DFT results

Q: What does r2SCAN+rVV10 give for the F adatom on freestanding monolayer 2H-WS₂ under 2% biaxial tensile strain (remark: not checked against measurements)?
A: The E_f(q = 0), F₂ gas reference is -0.48 eV.